Computed values

hexagonal TiCoGe (P-62m, hexagonal), under biaxial strain of -0.75% in the (0001) plane | DFT-PBE (remark: doubtful: the average over energy may be far from the value at the Fermi level itself, and can even change the other way) | density of states within about 0.2 eV of the Fermi energy 0.789 states/eV per atom | spin polarization P close to the Fermi level 9.43 %
tetragonal SrSbP (P4/nmm, tetragonal) | SevenNet-l3i5 (machine-learned potential) | volume 29 Å³/atom
monoclinic ordered AgGa0.5Al0.5O2 (Pc, monoclinic) | PBE+D4 | average electron effective mass 0.28 m_e
FePtAuNi (Pmmm), on the lattice of FePtPdNi | DFT-PBE | average nearest-neighbour interatomic distance 2.657 Å | average Au-site bond length (12 nearest neighbors) 2.684 Å
rhombohedral ordered In0.5Al0.5P0.5Sb0.5 (R3m, rhombohedral) | PBE+D3(BJ) | volume 27 Å³/atom
monoclinic AsSbSeTe2 (P2_1/m, monoclinic) | PET-OMAD-S+D3(BJ) (machine-learned potential) | K0 52 GPa
CdZn2O3 (Imm2), +0.75% biaxial strain in the (001) plane | DFT-PBEsol (remark: without LO-TO splitting) | highest-frequency Γ mode without LO–TO splitting 525 1/cm
rhombohedral SrHfP2 (R-3m, rhombohedral), at 2 GPa | LAK | density of states within about 0.2 eV of the Fermi energy 0.084 states/eV per atom
orthorhombic HfSi2O6 (C222, orthorhombic) | DFT (LDA) | volume 17 Å³/atom
tetragonal TbFe10Ge2 (P4/nmm, tetragonal) | DFT-PBE | volume 13 Å³/atom
Ba2BiSbO6 (Fm-3m), -1% uniaxial strain along [111] | DFT-PBE | hole eff. mass (directional harmonic avg.) 0.694 m_e | elastic strain energy 0.705 meV atom⁻¹ | σ (uniaxial, tension positive) -1.292 GPa
tetragonal Ba2CuTeSe6 (I4/m, tetragonal), at 1 GPa | DFT-r2SCAN | volume 28 Å³/atom